We ran r2SCAN-D4//ωB97X-D3(BJ) on gaseous GeFCl (name: chlorofluorogermylene) (remark: this method's mean absolute error is over its lab check's limit) and found that its vertical IP is 10.86 eV.

We ran ωB97M-V//ωB97X-D3(BJ) on gaseous SiH3F (name: fluorosilane) and found that its vertical IP is 12.65 eV.

We ran ωB97M-V//ωB97X-D3(BJ) on gaseous Cu(N2) (name: (dinitrogen)copper) (remark: not checked against measurements) and found that its vertical IP is 7.57 eV, its IP_ad is 6.69 eV, its EA_vert is 1.06 eV, its AEA is 1.13 eV and its first VDE of the corresponding monoanion is 1.12 eV.

When gaseous InCl2 (name: indium dichloride) is calculated with r2SCAN-D4//ωB97X-D3(BJ) (remark: not checked against measurements), the vertical IP is 9.17 eV, the IP_ad is 8.24 eV, the EA_vert is 2.59 eV, the AEA is 3.20 eV and the first VDE of the corresponding monoanion is 3.57 eV.

We ran PBE0-D3(BJ)//ωB97X-D3(BJ) on gaseous triazole (name: 1,2,4-triazole) and found that its vertical IP is 10.29 eV and its IP_ad is 9.83 eV.

When gaseous TiCl2I (name: dichloroiodotitanium) is calculated with CCSD(T)//ωB97X-D3(BJ) (remark: a large triples correction), the vertical IP is 8.65 eV.

When gaseous CoI (name: cobalt monoiodide) is calculated with PBE0-D3(BJ)//ωB97X-D3(BJ) (remark: not checked against measurements), the vertical IP is 8.17 eV.

When gaseous POCl2 (name: dichlorooxophosphorus) is calculated with PBE0-D3(BJ)//ωB97X-D3(BJ) (remark: not checked against measurements), the vertical IP is 10.17 eV, the IP_ad is 8.98 eV, the EA_vert is 2.52 eV, the AEA is 3.50 eV and the first VDE of the corresponding monoanion is 4.22 eV.

When gaseous BF2(NH3) (name: amminedifluoroboron) is calculated with CCSD(T)//ωB97X-D3(BJ) (remark: not checked against measurements), the vertical IP is 7.06 eV, the EA (adiabatic, anion made up of loosely associated fragments) is 0.71 eV and the vertical detachment energy of the anion (weakly bound fragments) is 1.96 eV.

We ran PBE0-D3(BJ)//ωB97X-D3(BJ) on gaseous Ti(OH) (name: hydroxotitanium) (remark: not checked against measurements; a ground state's spin is unsure) and found that its vertical IP is 6.60 eV, its EA_vert is 0.60 eV and its AEA is 0.64 eV.

When gaseous PO2H (name: hydridodioxophosphorus) is calculated with B2GP-PLYP-D3(BJ)//ωB97X-D3(BJ) (remark: not checked against measurements), the vertical IP is 12.91 eV, the IP_ad is 12.39 eV, the AEA is 1.19 eV and the first VDE of the corresponding monoanion is 2.17 eV.

When gaseous SnH3Et (name: ethyltrihydridotin) is calculated with PBE0-D3(BJ)//ωB97X-D3(BJ) (remark: not checked against measurements), the vertical IP is 9.81 eV and the adiabatic ionisation potential (AIP) for forming the cation as weakly bound fragments is 8.45 eV.

When gaseous CH2NHMe (name: methylaminomethyl radical) is calculated with r2SCAN-D4//ωB97X-D3(BJ) (remark: not checked against measurements), the vertical IP is 6.72 eV.

When gaseous TiCl(OH) (name: chloro(hydroxo)titanium) is calculated with CCSD(T)//ωB97X-D3(BJ) (remark: not checked against measurements), the vertical IP is 7.71 eV, the IP_ad is 7.47 eV, the EA_vert is 0.87 eV, the AEA is 0.90 eV and the first VDE of the corresponding monoanion is 0.93 eV.

We ran B2GP-PLYP-D3(BJ)//ωB97X-D3(BJ) on gaseous ZnMe(SMe) (name: (methanethiolato)(methyl)zinc) (remark: not checked against measurements) and found that its vertical IP is 8.65 eV and its IP_ad is 8.49 eV.

When gaseous AlMe2(OPh) (name: dimethyl(phenoxo)aluminium) is calculated with r2SCAN-D4//ωB97X-D3(BJ) (remark: not checked against measurements), the vertical IP is 8.03 eV, the IP_ad is 7.63 eV, the AEA is 0.44 eV and the first VDE of the corresponding monoanion is 1.33 eV.

When gaseous AlOF2 (name: difluorooxoaluminium) is calculated with r2SCAN-D4//ωB97X-D3(BJ) (remark: not checked against measurements), the vertical IP is 12.62 eV, the IP_ad is 12.04 eV, the EA_vert is 2.87 eV, the AEA is 3.30 eV and the first VDE of the corresponding monoanion is 3.73 eV.

When gaseous Zr(NH2)4 (name: tetraamidozirconium) is calculated with ωB97M-V//ωB97X-D3(BJ) (remark: not checked against measurements), the vertical IP is 8.99 eV and the IP_ad is 8.14 eV.

When gaseous Si(vinyl)F3 (name: trifluoro(vinyl)silane) is calculated with r2SCAN-D4//ωB97X-D3(BJ) (remark: not checked against measurements), the vertical IP is 11.19 eV and the IP_ad is 10.39 eV.

We ran ωB97M-V//ωB97X-D3(BJ) on gaseous SnMe (name: methyltin) (remark: not checked against measurements) and found that its vertical IP is 6.75 eV, its IP_ad is 6.73 eV, its EA_vert is 0.78 eV, its AEA is 0.82 eV and its first VDE of the corresponding monoanion is 0.85 eV.

We ran r2SCAN-D4//ωB97X-D3(BJ) on gaseous InCl3(NHMe2) (name: trichloro(dimethylamine)indium) (remark: not checked against measurements) and found that its vertical IP is 10.05 eV, its adiabatic ionisation potential (AIP) for forming the cation as weakly bound fragments is 8.95 eV, its AEA is 1.49 eV and its first VDE of the corresponding monoanion is 2.64 eV.

We ran CCSD(T)//ωB97X-D3(BJ) on gaseous YOF (name: fluorooxoyttrium) (remark: not checked against measurements) and found that its vertical IP is 9.18 eV, its IP_ad is 8.64 eV, its EA_vert is 1.19 eV, its AEA is 1.28 eV and its first VDE of the corresponding monoanion is 1.31 eV.

We ran r2SCAN-D4//ωB97X-D3(BJ) on gaseous InCl2(OEt) (name: dichloro(ethoxo)indium) (remark: not checked against measurements) and found that its vertical IP is 9.91 eV, its EA_vert is 0.83 eV, its AEA is 2.20 eV and its first VDE of the corresponding monoanion is 3.21 eV.

When gaseous CF3NO (name: trifluoronitrosomethane) is calculated with B2GP-PLYP-D3(BJ)//ωB97X-D3(BJ), the vertical IP is 10.95 eV, the IP_ad is 9.85 eV and the AEA is 1.80 eV.

We ran PBE0-D3(BJ)//ωB97X-D3(BJ) on gaseous Ni(CO)2(CNMe) (name: dicarbonyl(methyl isocyanide)nickel) (remark: not checked against measurements; the double hybrid and the other functionals disagree) and found that its vertical IP is 7.29 eV and its IP_ad is 6.77 eV.

When gaseous VO(NH2)2 (name: diamidooxovanadium) is calculated with ωB97M-V//ωB97X-D3(BJ) (remark: not checked against measurements; unsure, as CCSD(T) disagrees), the vertical IP is 8.31 eV and the IP_ad is 8.02 eV.

When gaseous Ti(iPr)Cl3 (name: trichloro(isopropyl)titanium) is calculated with PBE0-D3(BJ)//ωB97X-D3(BJ) (remark: not checked against measurements), the vertical IP is 9.42 eV, the IP_ad is 8.66 eV, the EA_vert is 1.66 eV, the AEA is 2.16 eV and the first VDE of the corresponding monoanion is 2.54 eV.

We ran PBE0-D3(BJ)//ωB97X-D3(BJ) on gaseous AsFCl (name: chlorofluoroarsenic) (remark: not checked against measurements) and found that its vertical IP is 9.02 eV, its IP_ad is 8.87 eV, its EA_vert is 1.17 eV, its AEA is 1.38 eV and its first VDE of the corresponding monoanion is 1.55 eV.

We ran r2SCAN-D4//ωB97X-D3(BJ) on gaseous AlMe(NH2) (name: amido(methyl)aluminium) (remark: not checked against measurements) and found that its vertical IP is 7.40 eV, its IP_ad is 6.53 eV, its EA_vert is 0.48 eV, its AEA is 0.77 eV and its first VDE of the corresponding monoanion is 0.99 eV.

When gaseous AlCpCl2 (name: dichloro(cyclopentadienyl)aluminium) is calculated with PBE0-D3(BJ)//ωB97X-D3(BJ) (remark: not checked against measurements), the vertical IP is 9.23 eV, the IP_ad is 8.83 eV, the EA (adiabatic, to the rearranged anion) is 0.78 eV and the vertical detachment energy (VDE) of the structurally rearranged anion is 2.61 eV.

We ran PBE0-D3(BJ)//ωB97X-D3(BJ) on gaseous TiOBr2 (name: dibromooxotitanium) (remark: not checked against measurements) and found that its vertical IP is 10.62 eV, its IP_ad is 10.16 eV, its EA_vert is 2.39 eV, its AEA is 2.65 eV and its first VDE of the corresponding monoanion is 2.94 eV.

We ran PBE0-D3(BJ)//ωB97X-D3(BJ) on gaseous SeMe(SiH3) (name: methyl(silyl)selenium) (remark: not checked against measurements) and found that its vertical IP is 8.68 eV, its IP_ad is 8.46 eV, its EA (adiabatic, anion made up of loosely associated fragments) is 0.06 eV and its vertical detachment energy of the anion (weakly bound fragments) is 2.66 eV.